When a nearest-neighbor In_Ga–O_i pair in β-gallium oxide (#12) (charge -2, on the O site with 3 Ga at 1.84 to 1.94 Å and the Ga site with 6 O at 1.94 to 2.07 Å, atom: In with 7 O at 2.12 to 2.28 Å, part of the defect) is calculated with DFT (r2SCAN), the net Bader charge on In in the ground state is 1.98 e.

We ran DFT (r2SCAN) on a nearest-neighbor C_P–O_P pair in zinc blende indium phosphide (#216) (charge 0, atom: In with 1 C at 2.18 Å and 2 P at 2.55 to 2.56 Å, 2.2 Å from the defect) and found that its net Bader charge on In in the ground state is 0.88 e and its Δq_Bader(In) relative to the pristine bulk is 0.06 e.

We ran DFT (r2SCAN) on the point defect In_Si in orthorhombic titanium monosilicide (#62) and found that its Bader charge on In is -0.82 e, its atomic magnetic moment of indium is 0 μ_B, its relaxation volume is 10.9 Å3, its nearest In–Si separation is 2.54 angstrom and its nearest In–Ti separation is 2.63 angstrom.

We ran DFT (r2SCAN) on In migration by the vacancy mechanism in WC (P-6m2) (on W's site, paired with a vacancy of W) and found that its Bader charge on In in the most stable configuration is 1.12 e, its μ(In) in the lowest-energy state is 0 μ_B, its relaxation volume in the lowest-energy state is 3.7 Å3, its shortest In–C interatomic distance in the most stable configuration is 2.31 angstrom and its shortest In–W interatomic distance in the most stable configuration is 2.94 angstrom.

We ran r²SCAN on r²SCAN+rVV10 geometries on an In atom (in C2H6InO3; bonded to 2 C, and to 2 O of the surface) of the adsorbed product of the step O-InMe2* + O3 → O-InMe(CH2-OOOH)* (earlier: InMe3 binds at O-H and loses Me as CH4) on hydroxylated (111)-oriented slab of bixbyite In2O3 with 3.4 bridged OH groups per nm² (surface coverage 0.56 nm⁻²) (remark: the product may have lower forms) and found that its In Bader charge (ground state) is 1.44 e, its final-state partial charge on In from Bader analysis, including the charge of the core hole is 1.81 e and its change in adsorbate Bader electron population from the ground state to the core-hole state (overestimates electron transfer) is 0.25.

When vacancy-mediated In diffusion in hexagonal molybdenum phosphide (#187) (substitutional on the Mo site, paired with V_Mo) is calculated with DFT (r2SCAN) (remark: a structure wasn't relaxed in its final electronic state), the Bader charge on In in the most stable configuration is 0.98 e, the μ(In) in the lowest-energy state is 0 μ_B, the relaxation volume in the lowest-energy state is 7.9 Å3, the shortest In–P interatomic distance in the most stable configuration is 2.58 angstrom and the shortest In–Mo interatomic distance in the most stable configuration is 3.14 angstrom.

We ran DFT (r2SCAN) on an In atom inserted into amorphous W64B20N16 (largest-void insertion with ionic relaxation, mean of the per-site values) (remark: a learned potential made the glass) and found that its Bader partial charge of indium at rest, not at the saddle point is 0.50 e, its volume of the Bader basin of In at its resting site is 16.0 Å3, its atomic magnetic moment of In at a local energy minimum is 0 μ_B and its nearest-neighbour distance from In at its equilibrium position is 2.40 angstrom.

When In on Zr's site in amorphous Cu50Zr50 (mean over sites) is calculated with DFT (r2SCAN) (remark: a learned potential made the glass), the Bader charge of In is -0.31 e, the Bader volume of In is 21.6 Å3, the local moment on the In atom is 0 μ_B and the d_min(In–X), X = any neighbouring atom is 2.71 angstrom.